Computed values

* hydroxylated α-Al2O3(0001), with 5.1 terminal OH and 5.1 bridging OH per nm², surface Al atom (bonded to 4 O; 1.7 Å below the surface's top heavy atom; one of 7 alike): HSE06 ΔSCF on r2SCAN+rVV10 geometries (remark: its calibration, in a metal, may not carry over) binding energy E_b of the aluminum 2p3/2 level with respect to the vacuum level on a scale anchored to one measured peak 79.43 eV
* pristine NiAl (110) facet, surface Al atom (bonded to 6 Ni and 4 Al, and to O of the adsorbate; level with the adsorbate-free surface's top heavy atom; one of 2 alike) beside intact adsorbed OH, 1.08 nm⁻² coverage: RPBE ΔSCF on r2SCAN+rVV10 geometries (remark: its lab check passed, but had no case like this; its calibration, in a metal, may not carry over) Al 2p3/2 core-level binding energy relative to E_F (calibrated against one experimental peak) 72.94 eV
* AlN(0001), with three F for every four top Al atoms, surface Al atom (bonded to 3 N and F; 1.8 Å below the adsorbate-free surface's top heavy atom; Al-N 1.86 to 1.92 Å, Al-F 1.92 Å; one of 2 alike) beside reacted HCl (split into Cl (on Al) and H (on F)), coverage 1.00 per nm²: HSE06 ΔSCF on r2SCAN+rVV10 geometries (remark: its lab check passed, but had no case like this; the slab has an unscreened polarization field; the slab's own field lowers the top's lines by roughly 0.55 eV against the substrate's; its calibration, in a metal, may not carry over; other products may be lower) Al 2p3/2 core ionization energy (relative to the vacuum level of the surface with no adsorbate, calibrated using one experimental peak) 81.00 eV
* bare RuAl(110), surface Al atom (bonded to 6 Ru and 4 Al, and to Br of the adsorbate; 0.1 Å below the adsorbate-free surface's top heavy atom) beside reacted HBr (split into Br (on Al and Ru) and H (on Ru)), coverage 1.00 per nm²: r2SCAN ΔSCF on r2SCAN+rVV10 geometries (remark: its lab check passed, but had no case like this; its calibration, in a metal, may not carry over; other products may be lower) Al 2p3/2 core-level binding energy relative to E_F (calibrated against one experimental peak) 72.50 eV